Q: What does AM05 give for YAuGa6 (space group P4/mmm)?
A: The density of states within about 0.4 eV of the Fermi level is 0.255 states/eV per atom.

Task: estimate the LAK result for monoclinic intermetallic Mn2Ir2Ni5 (space group C2/m, No. 12).
Answer: density of states within about 0.4 eV of the Fermi level 0.792 states/eV per atom, spin polarisation near the Fermi level -35.80 % and largest spin moment on one atom 3.718 μB

Task: estimate the DFT (PBEsol) result for a neutral Sn-on-Ir antisite (5-fold site) in CaIr2Sn2 (space group P4/nmm) (30-atom cell).
Answer: density of states within about 0.4 eV of the Fermi level 0.402 states/eV per atom

Task: estimate the DFT-LDA result for Ag substituting for Pd in Pd6Cu2B (space group Fm-3m) (1 in 24) (remark: doubtful).
Answer: density of states within about 0.4 eV of the Fermi level 0.604 states/eV per atom

Task: estimate the HSE06 hybrid DFT result for monoclinic intermetallic Au4Cu (space group C2/m, No. 12).
Answer: density of states within about 0.4 eV of the Fermi level 0.231 states/eV per atom

Task: estimate the DFT (PBEsol) result for orthorhombic intermetallic MoPd7Rh (space group Fmm2, No. 42).
Answer: density of states within about 0.4 eV of the Fermi level 0.975 states/eV per atom and energy of mixing from MoPd8 and MoRh8 in the I4/mmm structure 12.48 meV/atom

Q: What does r²SCAN+rVV10 give for an iron-on-palladium substitution (Fe_Pd) in CdI2-type PdTe2 (1 in every 9 substituted)?
A: The density of states within about 0.4 eV of the Fermi level is 0.428 states/eV per atom.

Q: What does DFT (PBEsol) give for F substituting for C in HfNb2CN2 (space group I4mm) (1 in 5)?
A: The density of states within about 0.4 eV of the Fermi level is 0.376 states/eV per atom.

Task: estimate the rev-vdW-DF2 result for a tantalum-on-zirconium substitution (Ta_Zr) in tetragonal intermetallic Zr4PtGa (space group I422, No. 97) (1 in every 16 substituted).
Answer: density of states within about 0.4 eV of the Fermi level 1.066 states/eV per atom

Q: What does r²SCAN+rVV10 give for a neutral Al vacancy (site 1 of 5) in Ru2Co2PtAl5 (space group P4mm) (40-atom cell)?
A: The density of states within about 0.4 eV of the Fermi level is 0.467 states/eV per atom, the spin polarisation near the Fermi level is 0.81 % and the largest spin moment on one atom is 0.509 μB.

Q: What does r2SCAN meta-GGA give for tetragonal intermetallic YMnPt6 (space group P4/mmm, No. 123)?
A: The density of states within about 0.4 eV of the Fermi level is 0.674 states/eV per atom, the spin polarisation near the Fermi level is 7.85 % and the largest spin moment on one atom is 4.080 μB.

Q: What does r2SCAN meta-GGA give for Ni substituting for Ru (site 4 of 5) in Ru5Co7 (space group P3m1) (6.67% Ni)?
A: The density of states within about 0.4 eV of the Fermi level is 0.942 states/eV per atom, the spin polarisation near the Fermi level is -26.21 %, the net spin moment of the cell is 37.18 μB and the largest spin moment on one atom is 1.990 μB.

Task: estimate the HSE06 hybrid DFT result for a neutral platinum-on-tin antisite defect (Pt_Sn) in orthorhombic ordered PtGe0.5Sn0.5 (space group Pmmn, No. 59) (supercell size: 32 atoms).
Answer: density of states within about 0.4 eV of the Fermi level 0.334 states/eV per atom

Task: estimate the HSE06 hybrid DFT result for a neutral O vacancy (site 1 of 2) in Zr2O (space group P-31m) (27-atom cell) (remark: doubtful: the average over energy may be far from the value at the Fermi level itself, and can even change the other way).
Answer: density of states within about 0.4 eV of the Fermi level 0.333 states/eV per atom

Task: estimate the DFT (PBEsol) result for Ru3PtAl4 (space group Pmmm).
Answer: density of states within about 0.4 eV of the Fermi level 0.534 states/eV per atom

Task: estimate the DFT (PBEsol) result for a sulfur-on-nitrogen substitution (S_N) in cubic Ca3ZnN (calcium zinc nitride) (space group Pm-3m, No. 221) (1 in every 8 substituted).
Answer: density of states within about 0.4 eV of the Fermi level 0.668 states/eV per atom